Simulation summary

| Crystal | Space group | Functional | Hole-band spin splitting [meV] | Coefficient α of the SOC-induced valence-band spin splitting [eV Å] | Conduction-band spin splitting Δc [meV] | Coefficient α of the linear-in-k spin splitting in the conduction band [eV Å] |
|---|---|---|---|---|---|---|
| B2 K2 O6 Zr1 | R3̄m | r²SCAN + SOC | 0.00 | 0.00 | 0.00 | 0.00 |